DFT results

According to DFT-PBEsol, a (010) slab of gold silver antimonide Au2Ag6Sb (about 13 Å thick (on the ordered crystal's own axes)) has a length of lattice vector a of 2.988 angstrom, a lattice parameter b of 12.21 angstrom, an average nearest-neighbour interatomic distance of 2.815 angstrom and a height difference Δz between the highest and lowest atoms of 11.44 angstrom.